Calculated properties

We ran r2SCAN meta-GGA on BaMg9Rh2 (I4_1/amd, tetragonal) and found that its magnetic moment is 0.00 μB/atom. We ran r2SCANh on MgGa14N16Po (I4/mmm, tetragonal) (without spin polarization) and found that its ΔEf is -0.08 eV/atom.